DFT results

According to HLE16, LiH4PCO3 (P21/c) (+2.4% uniaxial strain along [010], other dimensions held) has a computed lowest direct bandgap of 7.880 eV.
At the PET-OMAD-S (machine-learned potential) level, Nb5Se2 (I4/mmm) (remark: doubtful: it includes the strain energy of another functional's geometry) shows a ΔH_f of -0.49 eV atom⁻¹.